the Hf-Zr-Pt-Al compound HfZr$_2$Pt$_3$Al$_3$ (Amm2) was studied in GGA-PBEsol (remark: doubtful: the cell and its end members may not have kept one structure), where its energy of mixing from HfPtAl and ZrPtAl in the P-62m structure equals -0.559 meV/atom.